Computed values

* Heusler NbCo2Ga, (110) surface, d_slab = 4.2 Å: BEEF-vdW DOS within ~0.2 eV of E_F 1.189 states/eV per atom, largest atomic spin magnetic moment 0.000 μ_B
* Cs2KMoBr3Cl3 [#42]: DFT-r2SCAN (remark: doubtful) electron effective mass m* 1.86 mₑ
* YScMn2CSi2 [#8], nickel substitutional on manganese (site 1 of 2), substitution level 1/8: DFT-HSE06 DOS within ~0.4 eV of E_F 0.412 states/eV per atom, degree of spin polarisation around E_F 12.03 %, net spin magnetic moment per cell 18.31 μ_B, largest atomic spin magnetic moment 2.892 μ_B
* ScHfAu4, (010) film, about 9 Å thick ({100} on the underlying tetragonal axes), with Ag for the outermost Au: DFT-PBEsol E_vac − E_F 3.90 eV
* AgSn2Bi [#11]: DFT-PBEsol enthalpy of formation 0.01 eV per atom
* Rh5Co8Ni3 [#156]: DFT-r2SCAN length of lattice vector a 2.582 Å, cell parameter along the c axis 32.86 Å
* tetragonal strontium cobalt tungstate, (100) surface, d_slab = 8.3 Å: DFT-HSE06 (remark: not the ground state) magnetic moment per atom 0.30 μB per atom
* MgV2Cl6 [#12], sheet, 1-layer: DFT (LDA) (remark: not the ground state; doubtful) hole eff. mass (directional harmonic avg.) 3.613 mₑ
* Ba2ZnSi2O7 [#15], chlorine substitutional on oxygen (site 4 of 4), substitution level 1/14: AM05 (remark: doubtful: it includes the strain energy of another functional's geometry) energy of substitution 5.21 eV
* Y2CoSi2 [C2/m], (010) surface, 6.1 Å film: SevenNet-0 (machine-learned potential) specific surface energy 1.44 J/m^2
* MnRh2TeO8 [P2/m], neutral He interstitial, 24-atom cell: optB88-vdW DOS within ~0.4 eV of E_F 0.380 states/eV per atom, degree of spin polarisation around E_F -0.31 %, net spin magnetic moment per cell 4.313 μ_B, largest atomic spin magnetic moment 2.212 μ_B
* calcium hexafluorotitanate (CaTiF6) [#148], tantalum substitutional on titanium, substitution level 1/4: DFT-PBEsol length of lattice vector a 5.790 Å, cell parameter along the c axis 14.32 Å, average distance from the dopant site to its 6 nearest neighbors 1.930 Å, change in average atomic volume 0.692 %